Calculated properties

Crystal & Case & Method & Remark & ΔBE(N 1s) relative to N bonded to 2 C and 1 Hf in Hf(NEtMe)4(g) [eV] & N 1s BE shift due to initial-state effects, relative to N coordinated by 2 C and Hf in gas-phase TEMAH [eV] & Relaxation contribution to the N 1s chemical shift, referenced to N bonded to 2 C and one Hf in the free Hf(NEtMe)4 molecule [eV] \\
\hline
amorphous SiO2 with 4.1 OH groups/nm² & N atom (in C3H9HfNO; bonded to 2 C and Hf) of the adsorbed product of the step (O)2Hf(NEtMe)2* + H2O → (O)2Hf(NEtMe)(OH)* + HNEtMe (earlier: Hf(NEtMe)4 binds at O-H and loses NEtMe as HNEtMe, then the grafted group loses NEtMe as HNEtMe to another O-H), coverage 0.69 per nm² & r2SCAN ΔSCF on r2SCAN+rVV10 geometries & not checked against measurements; one small patch, and a learned potential made the glass; the surface is metastable, as it has a lower form; the product may have lower forms & 0.62 & 1.04 & -0.42 \\